Computed values

At the scalar-relativistic r²SCAN level, a single gas-phase pair of neutral Ti and Ta atoms (lowest-lying state found, unrestricted orbitals) shows a net number of unpaired electrons at 0.3 Å of 1, a net number of unpaired electrons at 0.35 Å of 1, a net number of unpaired electrons at 0.4 Å of 1, a net number of unpaired electrons at 0.45 Å of 1, a net number of unpaired electrons at 0.5 Å of 1 and a net number of unpaired electrons at 0.6 Å of 1.

According to scalar-relativistic ωB97M-V, an isolated pair of neutral Mg and Co atoms (lowest electronic state found, spin-unrestricted) (remark: unlike r2SCAN's) has a net number of unpaired electrons at 1.6 Å of 3.

According to scalar-relativistic r²SCAN, a single gas-phase pair of neutral Y and Re atoms (lowest-lying state found, unrestricted orbitals) has a net number of unpaired electrons at 0.8 Å of 0.00, a net number of unpaired electrons at 0.9 Å of 0.00, a net number of unpaired electrons at 1 Å of 0.00, a net number of unpaired electrons at 1.1 Å of 0.00, a net number of unpaired electrons at 1.2 Å of 0.00 and a net number of unpaired electrons at 1.3 Å of 0.00.

According to scalar-relativistic r²SCAN, a single gas-phase pair of neutral N and Bi atoms (lowest-lying state found, unrestricted orbitals) has a net number of unpaired electrons at 0.5 Å of 2, a net number of unpaired electrons at 0.6 Å of 2, a net number of unpaired electrons at 0.7 Å of 2, a net number of unpaired electrons at 0.8 Å of 2, a net number of unpaired electrons at 0.9 Å of 2 and a net number of unpaired electrons at 1 Å of 2.

According to scalar-relativistic r²SCAN, a single gas-phase pair of neutral Na and Zn atoms (lowest-lying state found, unrestricted orbitals) has a net number of unpaired electrons at 1.6 Å of 1, a net number of unpaired electrons at 1.8 Å of 1, a net number of unpaired electrons at 2 Å of 1, a net number of unpaired electrons at 2.2 Å of 1, a net number of unpaired electrons at 2.4 Å of 1 and a net number of unpaired electrons at 2.6 Å of 1.

According to scalar-relativistic Hartree-Fock, a single gas-phase pair of neutral O and Zr atoms (lowest-lying state found, unrestricted orbitals) (remark: unlike r2SCAN's) has a net number of unpaired electrons at 0.7 Å of 2 and a net number of unpaired electrons at 0.8 Å of 2.

At the scalar-relativistic LDA level, an isolated pair of neutral Mg and Kr atoms (lowest electronic state found, spin-unrestricted) (remark: unlike r2SCAN's) shows a net number of unpaired electrons at 0.3 Å of 2, a net number of unpaired electrons at 0.35 Å of 2, a net number of unpaired electrons at 0.4 Å of 2, a net number of unpaired electrons at 0.45 Å of 2, a net number of unpaired electrons at 0.5 Å of 2 and a net number of unpaired electrons at 0.6 Å of 2.

According to scalar-relativistic CCSD(T), a single gas-phase pair of neutral Zr and Cs atoms (lowest-lying state found, unrestricted orbitals) (remark: less sure, as one determinant describes the pair poorly; unlike r2SCAN's) has a net number of unpaired electrons at 2.6 Å of 3.